First-principles data

Q: What does WC give for C2 Nb1 Ta1 [C2/m, no. 12]?
A: The density of states within about 0.4 eV of the Fermi level is 0.346 states/eV per atom.

Q: What does LDA give for the neutral Ti self-interstitial (Ti_i) in FeB-type titanium monosilicide (32-atom supercell)?
A: The density of states within about 0.4 eV of the Fermi level is 0.527 states/eV per atom.

Q: What does r2SCAN+SOC give for Ge4 Mo1 Si4 W3 [I4mm, no. 107]?
A: The density of states within about 0.4 eV of the Fermi level is 0.146 states/eV per atom.

Task: estimate the r2SCAN result for Hf2 Se3 Te1 [P-3m1, no. 164] (remark: doubtful: the average over energy may be far from the value at the Fermi level itself, and can even change the other way).
Answer: density of states within about 0.4 eV of the Fermi level 0.063 states/eV per atom

Task: estimate the PBEsol result for a neutral Pd monovacancy (VPd) in cubic Laves phase CaPd2 (24-atom supercell).
Answer: density of states within about 0.4 eV of the Fermi level 0.493 states/eV per atom

Q: What does r2SCAN+SOC give for Sb replacing Mo (SbMo) in Mo1 N2 Nb1 [P-6m2, no. 187] (site fraction 1/9)?
A: The density of states within about 0.4 eV of the Fermi level is 0.346 states/eV per atom.

Task: estimate the PBEsol result for Hf3Ge2 [P4/mbm].
Answer: density of states within about 0.4 eV of the Fermi level 0.625 states/eV per atom

Q: What does PBEsol give for a neutral Si monovacancy (VSi) (site 2 of 4) in Hf1 Si4 Ti1 [Amm2, no. 38] (30-atom supercell)?
A: The density of states within about 0.4 eV of the Fermi level is 0.286 states/eV per atom.